Lu3ScB8 in P6/mmm, +2% biaxial strain in the (11-20) plane, other dimensions held
functional: vdW-DF-cx
density of electronic states g(E) within roughly 0.4 eV on either side of the Fermi level: 0.301 states/eV per atom